Calculated properties

C diffusion along the Σ11 (332)[1-10] symmetric tilt grain boundary in fcc Cu by r²SCAN (remark: this method missed its lab check) → carbon interstitial migration energy in the [1-10] direction 0.74 eV, carbon interstitial migration energy in the [11-3] direction 1.72 eV